Simulation summary

formula & space group & case & method & remark & result \\
\hline
wolframite-type GaTaO4 & P2/c & +2% biaxial strain in the (010) plane & DD-RSH-CAM & - & calculated lowest direct bandgap 6.455 eV \\
HgSnAs$_{2}$ & Pmm2 & - & PBEsol & - & relative energy E$_{rel}$ (reference: I-42d ordering) 17.90 meV per atom \\
GaBr$_{2}$I & C2/m & P = 6 GPa & HLE16 & doubtful & hole eff. mass (directional harmonic avg.) 1.764 m_e \\
FePdNi$_{3}$ & Cmcm & - & PBEsol & - & magnetic moment 1.03 μB/atom \\
MgB$_{2}$Te$_{4}$ & I4/m & - & HSE06 & - & calculated bandgap 0.54 eV \\
tantalum(V) oxide & Pbam & uniaxially strained by +2% along [100], zero transverse strain & PBEsol & - & CBM effective mass 0.70 m_e \\
TiW$_{2}$MoCo$_{8}$ & P3m1 & - & PBEsol & - & E$_{f}$ -0.10 eV atom⁻¹ \\
MoAu$_{4}$ & C2/m & ε$_{biax}$ = +2% in the (010) plane & PBEsol+DMFT & - & calculated bandgap 0.00 eV \\
ZrHg$_{2}$Sb & I-4m2 & ε$_{biax}$ = -2.4% in the (001) plane & HSE06 & - & volume per atom 21.6 Å³/atom \\
BaRh3Pb2 & P6/mmm & on the lattice of BaRh3Sn2 & rev-vdW-DF2 & - & density of states within about 0.2 eV of the Fermi energy 0.372 states/eV per atom \\
Ba$_{2}$CoF$_{6}$ & I4/mmm & - & PBEsol & - & density of states within about 0.2 eV of the Fermi energy 0.585 states/eV per atom; degree of spin polarisation around E$_{F}$ -100 %; maximum atom-resolved spin moment 2.663 μ_B \\
MnZnGa$_{4}$O$_{8}$ & F-43m & (111) in-plane biaxial strain of +2%, no out-of-plane cell relaxation & r²SCAN & - & CBM effective mass 0.24 m_e \\
MgSc$_{2}$HfN$_{4}$ & P2/m & - & LAK & - & calculated bandgap 0.39 eV \\
ordered Sr$_{0.25}$Ca$_{0.75}$Cu & P3m1 & uniaxially strained by +2% along [1-100], zero transverse strain & PET-OMAD-S (machine-learned potential) & - & elastic strain energy 2.038 meV per atom; σ (uniaxial, tension positive) 1.206 GPa \\
Ta$_{2}$Cu$_{2}$C & R-3m & - & SevenNet-l3i5 (machine-learned potential) & - & G$_{VRH}$ 54.55 GPa; E$_{Hill}$ 149.0 GPa; C11 260.2 GPa; C12 141.2 GPa; C13 152.3 GPa; C33 256.3 GPa \\
InTeF & P-1 & - & r²SCAN+D3(BJ) & - & volume per atom 25.4 Å³/atom \\